Within PBEsol on HSE06 geometries, substitutional Cd on the Ga site next to substitutional Cd on the Ga site in wurtzite GaN (charge -1, spin 1/2, about Cs symmetry, nucleus: Ga with 4 N at 1.92 to 1.96 Å, 5.04 Å from the atom with the most spin, mean of 2 alike) is found to have a quadrupole coupling eQVzz/h of ⁶⁹Ga of -6.83 MHz and a net spin on the atom (in its Voronoi cell) of 0.002 electrons.